Sr₂Ca₂NF₅ (Immm) by DFT-HSE06 -> magnetic moment per atom 0.00 μB per atom
Mn₁₁Si₈ (Pnma) by DFT-r2SCAN -> magnetic moment per atom 1.51 μB per atom
Pb₁₆Ti₁₅GeO₄₈ (I4/mmm) by r2SCANh -> magnetic moment per atom 0.00 μB per atom
YScO₂ (R3̄m) by DFT-PBEsol -> magnetic moment per atom 0.00 μB per atom
Sc₄Te₂Se (R3̄m) by DFT-r2SCAN (remark: the magnetic order is undecided) -> magnetic moment per atom 0.17 μB per atom
Tb₆AuTe₅ (C2/m) by DFT-r2SCAN (remark: 4f moments left out) -> magnetic moment per atom 0.00 μB per atom
Cu₃GeO₄ (Cmcm) by r2SCAN+rVV10 -> magnetic moment per atom 0.00 μB per atom
Sc₆Mg₂C (Fm3̄m) by DFT-PBEsol -> magnetic moment per atom 0.00 μB per atom